Simulation summary

crystal & case & functional & remark & decades of uptake selectivity, TiN(100) over SiO2, at 250 °C & decades of uptake selectivity, TiN(100) over SiO2, at 400 °C & decades of uptake selectivity, TiN(100) over SiO2, at 550 °C \\
\hline
bare TiN(100) versus amorphous SiO2 with 4.1 OH per nm² & initial uptake of MoCl5 after the inhibitor hexanethiol (100 Pa; a layer with a one-molecule gap in each cell wherever it stays), under 10 Pa of precursor & transition-state theory on optB88-vdW//r2SCAN+rVV10 (no better than guessing on published processes) & r2SCAN+rVV10 missed its lab check on sticking probabilities; first steps on ideal surfaces, not a film's selectivity; one patch of a glass that a learned potential made; the slab has a lower form; this approach missed its lab check on selectivity; uptake on SiO2 may be too low; uptake on TiN(100) is rough & -0.6 & -1.4 & -1.6 \\